| formula | symmetry | method | energy below which phonons contribute half of the electrical resistivity at 77 K [meV] |
|---|---|---|---|
| SnPtEr | #189 | r²SCAN | 9.2 |
| PdMg3Y3Ge2 | #189 | r²SCAN | 15 |
| C11b Ni2Ta | - | PBEsol + SOC | 14 |
| Ag2PdMg3 | #123 | r²SCAN | 9.5 |
| TiGeSb | #129 | r²SCAN | 15 |
| NiW2B2 | #71 | PBEsol + SOC | 19 |
| Pt2YB2C | #139 | PBEsol + SOC | 9.7 |
| Zr2SnC MAX phase | P63/mmc | PBEsol + SOC | 13 |